First-principles data

## beta-Si$_{3}$N$_{4}$, Sr$_{\mathrm{Si}}$ defect, charge -2, Sr relaxed off the site, like an interstitial beside a vacancy
PBEsol results
remark: its small supercell probably lowers the symmetry
Sr–N distance (5th nearest N among the neighbors of Sr and of its original site): 4.05 angstrom
k$_{stretch}$(Sr–N) for the 5th closest N to Sr among those adjacent to it or to its initial site: -0.3 eV/Å²

## second intermediate in the aqueous cleavage of the Si-O bond of Si-OH at a corner of the cage Si4O6, whose other corners bear H (a cluster model of SiO2) by acid hydrolysis with H3O⁺, 3 further explicit waters, etchant at 1 mol/L, associative path; at this point: adduct
ωB97M-V/SMD//B3LYP-D4 results
Wiberg bond order between the central Si and the leaving O: 0.41
IAO atomic charge at the Si centre: 1.89 e
IAO charge q(O) of the leaving atom: -0.69 e

## amorphous In-Ga-Zn-O (In:Ga:Zn = 3:2:1), In atom (bonded to 6 O; 3.49 Å from the defect) at an O vacancy holding one H (charge -1; as H on metal; the missing O was bonded to 2 In and 1 Ga; nearest metals In at 1.9 Å, In at 2.1 Å, Ga at 2.4 Å, Ga at 3.3 Å and Ga at 3.4 Å)
r2SCAN results
remark: such values missed their lab check, which had only other elements; a learned potential made the glass; it may ionize in a larger cell; metals trap two of the electrons, and in HSE06 such forms are almost never as stable as charge +1
¹¹⁵In quadrupolar coupling constant C_Q: -297 MHz
η$_{Q}$: 0.42

## initially bare Al(100), after adsorbing 3.1 N per nm², 1.27 nm² cell
rev-vdW-DF2//r2SCAN+rVV10 results
remark: a rebuilt layer, which a real surface needn't reach; r2SCAN+rVV10 missed its lab check on level shifts
E$_{vac}$ − E$_{F}$: 4.34 eV
ΔΦ relative to the unmodified surface: -0.10 eV

## N$_{2}$O on the bare GaN(10$\bar{1}$0) surface, coverage 1.01 per nm², intact
rev-vdW-DF2//r2SCAN+rVV10 results
remark: not checked against measurements
E$_{ads}$ (negative for stable adsorption): -0.99 eV

## the aqueous equilibrium [In(H2O)6]³⁺ + C3H6NO2⁻ ⇌ [In(C3H7NO2)(OH)(H2O)4]²⁺ + H2O, ligand, in any protonation state: L-alaninate
PBE0-D3(BJ)/SMD//B3LYP-D4 with 12 explicit outer waters results
remark: the same calculation in ωB97M-V/SMD missed its lab check; the method's mean absolute error on like measurements is 3.3 log units; a structure keeps a stray imaginary mode
log10 of the complex formation constant at 25 °C: 9.3

## monoanion [Ag(C$_{3}$H$_{3}$N$_{2}$)$_{2}$]⁻ in water solution, linear, singlet, ligand bound by 2 ring N; ligand, in any protonation state: imidazole
B3LYP-D4/C-PCM with no outer waters results
highest harmonic frequency: 3245 cm-1

## reaction Ti(CH3CH(CH3)O)4(g) → Ti(s) + 3 CH3C(CH3)O(g) + CH3CH2CH3(g) + H2O(g)
rev-vdW-DF2 results
remark: this method missed its lab check, putting depositions too far uphill
reaction energy (electronic): 5.70 eV
reaction free energy ΔG(T = 200 °C, p$_{i}$ = 1 bar for each gas): 2.18 eV
reaction free energy ΔG(T = 300 °C, p$_{i}$ = 1 bar for each gas): 1.51 eV
reaction free energy ΔG(T = 400 °C, p$_{i}$ = 1 bar for each gas): 0.86 eV